Q: What does PBEsol give for Ba4Li3AgSb4 (Imm2) (remark: doubtful)?
A: The mean high-frequency relative permittivity is 11.48 and the long-wavelength refractive index n∞ averaged over polarisation directions is 3.388.

Task: estimate the r2SCAN result for tetragonal Ni₂CuIn (No. 119).
Answer: E_form -0.01 eV atom⁻¹

Task: estimate the sX-LDA result for rhombohedral TiSiC₂ (No. 160) (uniaxial strain ∥ [0001]: +1%).
Answer: calculated electronic band gap 1.73 eV

Task: estimate the r2SCAN+D3(BJ)-ATM result for tetragonal KCd₂InSe₄ (No. 121) (remark: doubtful: it relaxed to a cell whose proportions differ from the given one's by over 8%).
Answer: V/N 29.5 Å³/atom